Formula, Space group, Method, Remark, Ge4Sn2SeTe5–Ge4Sn2STe5 mixing energy (P3m1 endmembers as reference) [meV/atom]
Ge8Sn4SeSTe10, #8, HSE06, doubtful: it includes the strain energy of another functional's geometry, -0.166